Calculated properties

crystal  case  theory  remark  O K-edge absorption threshold (taken at a cross-section of 0.25 Mb) [eV]  O K-edge absorption centroid position in the 528–548 eV window [eV]  O K-edge absorption peak energy (single peak) [eV]
amorphous In-Zn oxide (In:Zn = 1:2)  O atom (neighbours Zn at 1.99 Å (which has 4 O), Zn at 2.01 Å (4 O), Zn at 2.01 Å (4 O), In at 2.08 Å (4 O); 2.63 Å from the defect) at an O vacancy (charge 0; the missing O was bonded to 2 In and 1 Zn; nearest metals In at 1.6 Å, Zn at 1.6 Å, In at 2.1 Å, Zn at 2.9 Å and Zn at 3.2 Å), 1 eV broadening, energy scale calibrated to ZnO's measured peak  r2SCAN with half a core hole  such values missed their lab check; a learned potential made the glass  530.79  538.65  537.3